Calculated properties

When neutral V$_\text{Ag}$ in AgMgCl$_3$ (R$\bar{3}$, No. 148) (40-atom cell) is calculated with DFT-LDA, the total spin magnetic moment of the cell is 0.999 μ_B and the highest spin moment of any atom is 0.184 μ_B.
We ran r2SCAN meta-GGA on Ni$_\text{B}$ in Mg$_3$BN$_3$ (P4/mmm, No. 123) (1 in 4) and found that its total spin magnetic moment of the cell is 1 μ_B and its highest spin moment of any atom is 1.143 μ_B.
We ran r2SCAN meta-GGA on neutral Ti$_\text{i}$ in TiNaKF$_6$ (P312, No. 149) (27-atom cell) and found that its total spin magnetic moment of the cell is 4 μ_B and its highest spin moment of any atom is 0.852 μ_B.
We ran r2SCAN meta-GGA on F$_\text{O}$ in MoCs$_2$OCl$_5$ (I4mm, No. 107) (1 in 4) and found that its total spin magnetic moment of the cell is 5 μ_B and its highest spin moment of any atom is 1.195 μ_B.
When Pb$_\text{In}$ in a sheet of ordered In$_{0.5}$Ga$_{0.5}$Te (1 in 9) is calculated with r2SCAN meta-GGA, the total spin magnetic moment of the cell is 1 μ_B and the highest spin moment of any atom is 0.181 μ_B.
When P$_\text{S}$ (site 2 of 3) in ordered CdS$_{0.6}$Te$_{0.4}$ (Cm, No. 8) (1 in 9) is calculated with HSE06 hybrid DFT (remark: doubtful: the k-mesh, or the interpolation on it, may be too coarse), the total spin magnetic moment of the cell is 0.000 μ_B.
We ran r2SCAN+D3(BJ)-ATM on Ge$_\text{As}$ in ordered Ga$_{0.75}$Al$_{0.25}$P$_{0.5}$As$_{0.5}$ (P$\bar{4}$m2, No. 115) (1 in 8) (remark: doubtful) and found that its total spin magnetic moment of the cell is 0.282 μ_B and its highest spin moment of any atom is 0.059 μ_B.
We ran r2SCAN meta-GGA on N$_\text{O}$ (2-fold site) in Ga$_2$Ca$_3$O$_6$ (I4/mmm, No. 139) (4.17% N) and found that its total spin magnetic moment of the cell is 1 μ_B and its highest spin moment of any atom is 0.647 μ_B.
We ran r2SCAN meta-GGA on Al substituting for Si (site 4 of 4) in HfSi2C3 (P3m1) (25% Al) (remark: doubtful) and found that its total spin magnetic moment of the cell is 0.094 μ_B and its highest spin moment of any atom is 0.054 μ_B.
When Ru$_\text{Al}$ in cubic double perovskite NbAlSr$_2$O$_6$ (1 in 4) is calculated with DFT (PBEsol), the total spin magnetic moment of the cell is 1 μ_B and the highest spin moment of any atom is 0.624 μ_B.
We ran r2SCAN meta-GGA on Al substituting for V in Sr3V2O8 (R-3m) (25% Al) and found that its total spin magnetic moment of the cell is 2 μ_B.
When a neutral Sr vacancy in Sr2AlBiO6 (I4/m) (30-atom cell) is calculated with r2SCAN meta-GGA, the total spin magnetic moment of the cell is 2 μ_B and the highest spin moment of any atom is 0.176 μ_B.
We ran SCAN on Pb$_\text{Bi}$ (site 1 of 4) in BiBr (P$\bar{1}$, No. 2) (1 in 16) and found that its total spin magnetic moment of the cell is 1 μ_B and its highest spin moment of any atom is 0.290 μ_B.
We ran DFT (PBEsol) on Sn$_\text{V}$ in VLiSe$_2$ (R3m, No. 160) (1 in 7) (remark: doubtful: the moment doesn't fit the electron count, so bands are partly filled on this k-mesh) and found that its total spin magnetic moment of the cell is 0.778 μ_B and its highest spin moment of any atom is 0.163 μ_B.
When As$_\text{Ni}$ in NiBa$_3$O$_4$ (R$\bar{3}$c, No. 167) (1 in 4) is calculated with r2SCAN meta-GGA, the total spin magnetic moment of the cell is 5 μ_B and the highest spin moment of any atom is 1.305 μ_B.
When neutral Li$_\text{i}$ in PtRb$_2$As$_2$ (C2/c, No. 15) (30-atom cell) is calculated with DFT (PBEsol), the total spin magnetic moment of the cell is 1 μ_B and the highest spin moment of any atom is 0.131 μ_B.